Calculated properties

Compound & Symmetry & Theory & Result \\
\hline
Nb$_{2}$IrZn & #47 & DFT-r2SCAN & unscreened Drude plasma energy 5.81 eV; lowest bare plasma energy over all polarisations 5.72 eV; lowest plasmon energy ħω_pl 14.92 eV; opaque-surface solar absorptance α$_{sol}$ 38 %; visible light transmittance of a 10 nm film 20 %; bandwidth of hyperbolic dispersion 0.00 eV \\
Sr$_{2}$RhCu$_{3}$As$_{4}$ & #115 & DFT-r2SCAN & unscreened Drude plasma energy 3.77 eV; lowest bare plasma energy over all polarisations 2.24 eV; lowest plasmon energy ħω_pl 14.81 eV; −Re(ε)/Im(ε) at a wavelength of 633 nm 0.41; opaque-surface solar absorptance α$_{sol}$ 42 %; visible light transmittance of a 10 nm film 50 % \\